Computed values

According to r2SCAN, MoTi3Se6 (R-3) (at the lattice parameters of Zr3MoSe6) has a mean distance to the nearest neighbour of 2.596 Å and a mean distance from the Ti site to its first shell of neighbours of 2.678 Å. At the r2SCAN level, Bi2Zn (P-3m1) (+1.8% [1-100]/[0001] shear strain) shows a mean distance to the nearest neighbour of 2.796 Å, a shortest distance from Bi to its first shell of neighbours of 2.796 Å and a longest distance from Bi to its first shell of neighbours of 3.066 Å.